First-principles data

When an O atom (neighbours Ga at 1.84 Å (which has 3 O), Ga at 1.91 Å (4 O), In at 2.27 Å (6 O); 2.16 Å from the defect) at an O vacancy (charge +1; the missing O was bonded to 1 In and 2 Ga; nearest metals Ga at 1.7 Å, Ga at 2.2 Å, In at 2.2 Å, In at 3.2 Å and Ga at 3.2 Å) in amorphous In-Ga oxide (In:Ga = 3:1) is calculated with LAK on r2SCAN geometries (remark: not checked against measurements; a learned potential made the glass; this form is never the stable one in HSE06), the ¹⁷O isotropic hyperfine coupling constant is -57.0 MHz, the ¹⁷O hyperfine tensor eigenvalue closest to zero is -44.1 MHz, the intermediate-magnitude principal value of the ¹⁷O hyperfine tensor is -44.7 MHz and the largest-magnitude ¹⁷O A-tensor principal component is -82.2 MHz.